Calculated properties

formula	case	functional	remark	result
H-covered Si(110) with one adatom bound to each topmost Si	etch step (*Si)(*SiH)SiF2 + HF(g) → (*SiH)SiF3 + *SiH (HF breaking the Si-Si back bond; once the site has reacted with 1 HF), 1.25 nm² surface cell	r2SCAN+rVV10	-	zero-point correction to the activation barrier (from the adsorbed state) -0.08 eV; zero-point correction to the transition-state energy (relative to the separated reactants) -0.02 eV; zero-point correction to the adsorption energy before reaction 0.06 eV; zero-point correction to the reaction energy (from the separated reactants to the product) 0.03 eV
α-cristobalite SiO2(101) with 4.9 single silanols per nm²	reaction O-Sn(NMe2)3* + OH → O-Sn(NMe2)2(OH)* + NMe2 (ligand's substitution by a radical; following O-H* + Sn(NMe2)4 → O-Sn(NMe2)3* + HNMe2; the grafted Sn is bonded to one O of the surface), 1.63 nm² cell	r2SCAN+rVV10	an electron probably moves on adsorption; the saddle may be that of another motion; the surface has already gained unpaired spins	zero-point correction to the activation barrier (from the adsorbed state) -0.02 eV